First-principles data

According to r²SCAN, Mo1 Pd6 Sn1 [P4/mmm] has a calculated band gap of 0.00 eV.

At the r²SCAN level, BaCuNpS4 [P21/m] shows a calculated band gap of 0.00 eV.

At the HSE06 level, Li1 Na2 Np1 O4 [P2/m] shows a calculated band gap of 3.33 eV.

According to r²SCAN, t-CPPD (Ca₂P₂O₇·2H₂O) has a calculated band gap of 5.88 eV.